Calculated properties

Task: estimate the BEEF-vdW on rescaled rev-vdW-DF2 geometries result for subsurface interstitial F under the Al/Ir-terminated IrAl(110) surface (the most weakly bound atom of an adsorbed layer of 5.9 F atoms/nm² (3 per cell), with the others left on the surface, most stable site up to 2.15 Å deep) (remark: the same calculation in rev-vdW-DF2 missed its lab check on pure metals; a whole plane shifted sideways, so it may depend on the slab's size).
Answer: E_rel with respect to F_ads 5.09 eV

Q: What does RPBE on rescaled rev-vdW-DF2 geometries give for subsurface F_i at the N-terminated ε-TaN(10-11) surface (F coverage 9.5 atoms/nm² (8 per cell), most weakly bound atom at its most stable site 2.15–4.3 Å below the surface, the rest staying adsorbed) (remark: the same calculation in rev-vdW-DF2 missed its lab check on pure metals)?
A: The E_rel with respect to F_ads is 2.74 eV.

Q: What does r2SCAN+rVV10 on rescaled rev-vdW-DF2 geometries give for interstitial F in the subsurface of Al-terminated NiAl(100) (4.5 F/nm² adlayer (3 per cell), weakest-bound atom placed in its most stable position at most 2.15 Å beneath the surface, all others adsorbed) (remark: the same calculation in rev-vdW-DF2 missed its lab check on pure metals; metastable, as a structure with another adatom moved lies lower; reference state: metastable, as a structure with another adatom moved lies lower)?
A: The E_rel with respect to F_ads is 4.02 eV.